At the r²SCAN+rVV10//rev-vdW-DF2 level, CH₃CH(CH₃)C(CH₃)CH₃(a) → CH₃C(CH₃)C(CH₃)CH₃(a) + H(a) on the Ru(101̄5) facet (remark: the same calculation in rev-vdW-DF2 missed its lab check) shows a barrier height from the adsorbed reactant to the transition state of 0.04 eV.
According to optB88-vdW//rev-vdW-DF2, CH₂CHC(O)CCHC(a) → CHCHC(O)CCHC(a) + H(a) on the Mo(110) facet (remark: the same calculation in rev-vdW-DF2 missed its lab check) has a barrier height from the adsorbed reactant to the transition state of 0.62 eV.